First-principles data

We ran r²SCAN+rVV10 on Sr2YH7 (Immm) and found that its volume per atom is 13 A^3/atom.
We ran r2SCAN meta-GGA on orthorhombic Cu2ZrS3 (Pmma) and found that its formation energy from the elements is -1.0 eV atom⁻¹.
When orthorhombic LaAgO3 (Pnma) is calculated with HSE06 hybrid DFT, the calculated bandgap is 1.6 eV.
When orthorhombic K3BaSbTe (Pmma) is calculated with HSE06 hybrid DFT, the calculated bandgap is 1.1 eV.